Simulation summary

We ran r2SCAN meta-GGA on Zr14Mg6Sc10Ba2SiC19 (P-3m1) and found that its bulk modulus B0 is 88 GPa.
When a (211)-oriented Al2Fe6C surface (Fm-3m) is calculated with r2SCAN meta-GGA, the surface formation energy is 2.17 J/m^2.
When Ag2HgGeS4 (I-42m) is calculated with HSE06 hybrid DFT, the computed energy gap is 1.22 eV.
When BiSbO3 (P21/c) is calculated with r2SCAN meta-GGA, the mass per unit volume is 7.13 g cm⁻³, the energy relative to competing phases is 14 meV atom⁻¹ and the E_coh per atom is 4.03 eV/atom.
We ran r2SCAN meta-GGA on a (21-30)-oriented Ir2ZrSr4O9 surface (P321) (remark: may be polar) and found that its surface formation energy is 1.10 J/m^2.
We ran r2SCAN+U ΔSCF, scaled to measurement on ScLu2Gd2H5O5 (I-4m2) and found that its estimated energy of the first Ce³⁺ 4f–5d absorption band is 1.93 eV.
When ScTaAl2 (I4/mmm) is calculated with r2SCAN, from the Fermi surface, the average Drude plasma frequency is 4.03 eV.
We ran HSE06 hybrid DFT on wurtzite-stannite SnHgAg2Se4 and found that its computed Eg^dir is 0.43 eV and its computed band gap with SOC is 0.38 eV.
When the (111) surface of Ta2Co2GaAs (I-42d) (no spin) is calculated with r2SCAN meta-GGA (remark: may be polar), the surface formation energy is 2.65 J/m^2.
When cryolite-type CuNa3F6 is calculated with r2SCAN+U (remark: the magnetic order is undecided), the maximum local magnetic moment is 1.23 μ_B, the saturation magnetisation μ_0M_s is 0.20 T and the E(lowest non-FM order) − E(FM) is 0.0 meV per magnetic atom.
When AuBaC4 (P6/mmm) is calculated with r2SCAN+rVV10, the weighted surface energy of the Wulff shape is 0.94 J/m^2, the Wulff area fraction of the main facet family is 46 %, the flatness of the equilibrium crystal habit is 3.45, the particle elongation (Gibbs–Wulff construction) is 1, the sphericity of the Wulff shape is 0.74 and the E_f of a 5 nm nanoparticle is -0.141 eV/atom.
We ran r2SCAN meta-GGA on SnMnRu2 (Cmcm) and found that its shear modulus μ is 103 GPa and its elastic modulus (E) is 263 GPa.
When the (010) surface of Li4WO5 (P-1) is calculated with r2SCAN meta-GGA, the surface formation energy is 0.62 J/m^2.
We ran r2SCAN meta-GGA on a neutral O vacancy in LiAlTi2O6 (R3) (O-rich) and found that its ΔEf is 6.20 eV.
When MgRa2H2S2 (P-4m2) is calculated with HSE06 hybrid DFT, the magnetization M is 0.00 μB per atom.
We ran r2SCAN+rVV10 on BaCu2Te2 (I4/mmm) and found that its formation energy is -0.82 eV/atom.
We ran r2SCAN+rVV10 on ordered MgSe0.75S0.25 (I-42m) and found that its formation energy is -1.49 eV/atom.
When Ba3Sr2Sc4NbO13 (P4/mmm) is calculated with r2SCAN meta-GGA, the shear modulus μ is 67 GPa and the elastic modulus (E) is 172 GPa.
We ran r2SCAN+rVV10 on a (116)-oriented Cd3TeI4 surface (I-4m2) and found that its surface formation energy is 0.32 J/m^2.
When a (001)-oriented Ga4Sr surface (I4/mmm) is calculated with r2SCAN meta-GGA, the surface formation energy is 0.97 J/m^2.
We ran r2SCAN meta-GGA on a (010)-oriented Pt4Co5Mn surface (P2_1/m) and found that its surface formation energy is 1.66 J/m^2.
We ran RPBE on the (131) surface of YNiGe2 (Cmcm) (remark: on (131), next to Ni) and found that its Ea(H2(g) dissociative adsorption, RPBE) is 0.24 eV, its RPBE energy barrier for H2 dissociation from the molecularly adsorbed state is 0.36 eV and its ETS for H2 dissociation in RPBE is 0.24 eV.
We ran HSE06 hybrid DFT on LaMnSi (Pnma) and found that its V/N is 22.8 Å3/atom.
When SnScNaN2 (P6_3mc) is calculated with r2SCAN+rVV10, the bulk modulus B0 is 77 GPa.
We ran r2SCAN meta-GGA on CrSi2O7 (C2) and found that its shear modulus μ is 14 GPa and its elastic modulus (E) is 34 GPa.
We ran r2SCAN meta-GGA on a (102)-oriented BeLi2SiC2 surface (I-42d) and found that its surface formation energy is 1.49 J/m^2.
We ran r2SCAN meta-GGA on NiPt2B (Pnma) and found that its computed energy gap is 0.00 eV.
We ran r2SCANh on Sr4Ce4O13 (Pm) and found that its formation energy is -3.26 eV/atom.
When Pd7CuS8 (P-4) is calculated with r2SCAN meta-GGA, the formation energy is -0.42 eV/atom.
When AlLiRb2F6 (Fm-3m) is calculated with r2SCAN meta-GGA, the shear modulus μ is 18.1 GPa and the elastic modulus (E) is 48.6 GPa.
We ran GGA-PBEsol on bixbyite Al2O3 (Ia-3) and found that its shear modulus μ is 132 GPa and its elastic modulus (E) is 330 GPa. Experiment gives Al2O3 (R-3c) a Young's modulus of 380 GPa (FP fiber). Experiment gives Al2O3 (α, R-3c) a shear modulus of 150 GPa (long fibre, about 10 um diameter).
When LiSb2Te2 (Cm) is calculated with r2SCAN+rVV10, the formation energy is -0.37 eV/atom.